First-principles data

amorphous Al31Ti30Hf28Sr11 oxide
functional: r²SCAN with HSE06's shift
remark: a learned potential made the glass
calculated Tauc gap: 4.405 eV
refractive index at 633 nm: 2.016

amorphous Ge44Zr31Nb18Si7 oxide
functional: r²SCAN with HSE06's shift
remark: a learned potential made the glass
calculated Tauc gap: 4.755 eV
refractive index at 633 nm: 1.918

amorphous Zr79Nb21 oxide
functional: r²SCAN with HSE06's shift
remark: a learned potential made the glass
calculated Tauc gap: 4.522 eV
refractive index at 633 nm: 2.221

amorphous Si–B–O (29.6 at.% Si, 4.4 at.% B and 65.9 at.% O)
functional: r²SCAN with HSE06's shift
remark: a learned potential made the glass
calculated Tauc gap: 8.220 eV
refractive index at 633 nm: 1.461

amorphous InAsSe (atomic ratio In:As:Se = 17:35:48)
functional: r²SCAN with HSE06's shift
remark: a learned potential made the glass; this method failed a lab check: Tauc gap, between like materials
calculated Tauc gap: 1.285 eV

amorphous B57Mg31Si12 oxide
functional: r²SCAN with HSE06's shift
remark: a learned potential made the glass
calculated Tauc gap: 6.713 eV
refractive index at 633 nm: 1.551

amorphous Hf–Al–Si–O–N (28.4 at.% Hf, 4.2 at.% Al, 2.5 at.% Si, 59.1 at.% O and 5.8 at.% N)
functional: r²SCAN with HSE06's shift
remark: a learned potential made the glass
calculated Tauc gap: 4.562 eV
refractive index at 633 nm: 2.070

amorphous Hf–Ti–O (24.3 at.% Hf, 9 at.% Ti and 66.7 at.% O)
functional: r²SCAN with HSE06's shift
remark: a learned potential made the glass
calculated Tauc gap: 4.277 eV
refractive index at 633 nm: 2.176

amorphous Zr–Sr–O (23.1 at.% Zr, 15.4 at.% Sr and 61.5 at.% O)
functional: r²SCAN with HSE06's shift
remark: a learned potential made the glass
calculated Tauc gap: 5.286 eV
refractive index at 633 nm: 2.001

amorphous GeSiS (atomic ratio Ge:Si:S = 22:23:55)
functional: r²SCAN with HSE06's shift
remark: a learned potential made the glass; this method failed a lab check: Tauc gap, between like materials
calculated Tauc gap: 1.474 eV

amorphous Zr–Ti–O (26 at.% Zr, 7.3 at.% Ti and 66.7 at.% O)
functional: r²SCAN with HSE06's shift
remark: a learned potential made the glass
calculated Tauc gap: 4.375 eV
refractive index at 633 nm: 2.265

amorphous Hf44Y36Ta20 oxide
functional: r²SCAN with HSE06's shift
remark: a learned potential made the glass
calculated Tauc gap: 5.199 eV
refractive index at 633 nm: 2.062

amorphous Hf56Al44 oxide
functional: r²SCAN with HSE06's shift
remark: a learned potential made the glass
calculated Tauc gap: 5.683 eV
refractive index at 633 nm: 1.956

amorphous GeAsSe (atomic ratio Ge:As:Se = 32:32:36)
functional: r²SCAN with HSE06's shift
remark: a learned potential made the glass; this method failed a lab check: Tauc gap, between like materials
calculated Tauc gap: 0.931 eV

amorphous AsS (atomic ratio As:S = 43:57)
functional: r²SCAN with HSE06's shift
remark: a learned potential made the glass; this method failed a lab check: Tauc gap, between like materials
calculated Tauc gap: 2.057 eV

amorphous Nb–Ti–Ta–La–O (9.4 at.% Nb, 8.5 at.% Ti, 8.1 at.% Ta, 5.3 at.% La and 68.7 at.% O)
functional: r²SCAN with HSE06's shift
remark: a learned potential made the glass
calculated Tauc gap: 4.301 eV
refractive index at 633 nm: 2.177

amorphous Ge–Si–Bi–O (24.5 at.% Ge, 5.1 at.% Si, 4.4 at.% Bi and 65.9 at.% O)
functional: r²SCAN with HSE06's shift
remark: a learned potential made the glass
calculated Tauc gap: 4.842 eV
refractive index at 633 nm: 1.651

amorphous GaAsSbSe (atomic ratio Ga:As:Sb:Se = 14:24:14:48)
functional: r²SCAN with HSE06's shift
remark: a learned potential made the glass; this method failed a lab check: Tauc gap, between like materials
calculated Tauc gap: 1.233 eV

amorphous Ti–Zr–Si–Nb–O (9.7 at.% Ti, 9.1 at.% Zr, 8.4 at.% Si, 5.2 at.% Nb and 67.5 at.% O)
functional: r²SCAN with HSE06's shift
remark: a learned potential made the glass
calculated Tauc gap: 4.411 eV
refractive index at 633 nm: 2.040

amorphous GeSbSe (atomic ratio Ge:Sb:Se = 28:39:33)
functional: r²SCAN with HSE06's shift
remark: a learned potential made the glass; this method failed a lab check: Tauc gap, between like materials
calculated Tauc gap: 0.444 eV

amorphous Si–B–O (28.5 at.% Si, 5.8 at.% B and 65.7 at.% O)
functional: r²SCAN with HSE06's shift
remark: a learned potential made the glass
calculated Tauc gap: 8.329 eV
refractive index at 633 nm: 1.472